compound; method; V/N [A^3/atom]
C14 Mn2Sc; optB86b-vdW; 13.6